DFT results

Q: What does revPBE give for AlInGa2Sb4 (space group Cm) (remark: doubtful: it includes the strain energy of another functional's geometry)?
A: The formation energy referenced to the Cm phases of InGaSb2 and AlGaSb2 is 2.616 meV/atom.